Calculated properties

formula  space group  case  method  remark  result  observed
monoclinic Ge₄SSeTe₂  Pm  -  HSE06@PBE  -  calculated band gap E_g 0.64 eV  -
rhombohedral NaMoSO  R3m  +2% (0001) biaxial strain  PBE  -  calculated band gap E_g 0.00 eV  -
W3Mn3Pt2  P-6m2  -1.5% biaxial strain in the (11-20) plane  PBE  -  volume 13.9 Å³/atom  -
HfZrO4  Cmmm  -  PW91  -  minimum optical phonon frequency ω_min at the Γ point (imaginary modes negative) 96.42 cm-1  -
rhombohedral LiPd₄CuAl₂  R-3m  -  PET-OMat-S (machine-learned potential)  -  single-crystal elastic constant C11 205.7 GPa; single-crystal elastic constant C12 114.6 GPa; single-crystal elastic constant C13 84.66 GPa; single-crystal elastic constant C33 236.1 GPa; single-crystal elastic constant C44 20.33 GPa  -
orthorhombic Hf₃SnO₈  Amm2  -  r2SCAN  -  heat of formation -3.34 eV per atom  -
tetragonal Ba₂TiTaO₆  P4/mmm  -  SevenNet-l3i5 (machine-learned potential)  -  isotropic shear modulus μ (Hill approximation) 88.54 GPa; Young's modulus (Voigt–Reuss–Hill average) 222.6 GPa; single-crystal elastic constant C11 297.7 GPa; single-crystal elastic constant C12 99.74 GPa; single-crystal elastic constant C13 87.93 GPa; single-crystal elastic constant C33 238.6 GPa  -
hexagonal Sb₂AlP₃  P-6m2  -  PBEsol  -  volume 24.5 Å³/atom  -
monoclinic SnGe₂O₆  C2  -1% (010) biaxial strain  LDA  doubtful: it relaxed to a cell whose proportions differ from the given one's by over 8%  volume 12.9 Å³/atom  -
cubic ordered Sn₀.₂₅Si₀.₇₅C  P-43m  external pressure of 12 GPa  GW (G0W0 from PBE)  -  calculated minimum direct band gap 2.556 eV  -
cubic Li₂O (dilithium oxide)  Pn-3m  -  PBEsol  -  density 1.401 g/cc; mean nearest-neighbor separation 1.792 Å; cell length a 4.137 Å; mean bond length between the Li site and its 2 nearest neighbours 1.792 Å  Li2O (CaF2 type, Fm-3m): density = 2.013 g/cm³
hexagonal Hf₆NiSb₂  P-62m  -1% (0001) biaxial strain  PBEsol  -  perpendicular strain ε_⊥ along the (0001) normal 0.991 %  -